Simulation summary

low-density non-crystalline InGaZnO4 (mass density 5.24 g/cm³), O atom (bonded to 1 Ga and 2 Zn at 1.84 to 1.90 Å), defect-free quenched configuration #5
functional: r2SCAN meta-GGA
remark: such values missed their lab check; a learned potential made the glass
quadrupole coupling C_Q of ¹⁷O: 4.73 MHz
field-gradient asymmetry η: 0.41